magnesium zinc oxide MgZnO2 [P3m1], (11-20) face, 4.9 Å film by DFT-PBEsol → computed band gap 2.25 eV [observed: Mg0.5Zn0.5O (alloy): band gap 4.5 eV (film)]
lithium gold iodide LiAuI4 [P2_1/c], two-dimensional structure, 1 layer by HSE06@PBE → computed band gap 1.53 eV